Simulation summary

delafossite PdCoO2 (R-3m), Ru substituting for Pd, 1 in 7 by DFT (PBEsol) → density of states within about 0.4 eV of the Fermi level 0.483 states/eV per atom, spin polarisation near the Fermi level -9.23 %, net spin moment of the cell 0.865 μB
Ge$_{2}$Sb$_{4}$STe$_{7}$ (Pm) by r²SCAN+rVV10 → lattice constant a 7.261 Å, lattice constant b 4.197 Å, lattice constant c 14.06 Å, density 6.130 g/cm³, mean distance to the nearest neighbour 2.877 Å, β of the conventional cell 100.1 °
Sc2CdS4 (Fd-3m), Sb substituting for S, 12.5% Sb by rSCAN → calculated widest gap near the Fermi level 0.303 eV, calculated gap between filled and empty levels 0.000 eV [measured: undoped Sc2CdS4 (spinel, Fd-3m): optical gap 2.3 eV (optical absorption)]
TiNb2Mo4Al (R-3m), neutral Al-on-Nb antisite, 32-atom cell, from the pure elements by DFT (r2SCAN) → formation energy -0.05 eV
(0001) Rh surface (R$\bar{3}$m), d$_{slab}$ = 4.4 Å by r²SCAN+SOC → density of states within about 0.2 eV of the Fermi level 1.691 states/eV per atom
AgCuSb (P4/nmm), (100) surface, 12.5 Å film by DFT (r2SCAN) → work function 4.71 eV
(001) Al$_{2}$MoO$_{6}$ surface (P4$_{2}$/mnm), d$_{slab}$ = 12.9 Å by r²SCAN-L (remark: doubtful: it includes the strain energy of another functional's geometry) → surface energy 1.50 J/m²
La2Ir2RhHg (C2/m) by PET-MAD-S 1.6 (machine-learned potential) → shear modulus (Hill average) 37.82 GPa, Young's modulus (Hill average) 103.3 GPa, highest zone-centre vibration of the computed cell 215.6 cm⁻¹, energy of mixing from La2Rh3Hg and La2Ir3Hg in the R-3m structure 0.035 meV/atom, Poisson's ratio (Hill average) 0.365, longitudinal speed of sound in a polycrystal 3.667 km/s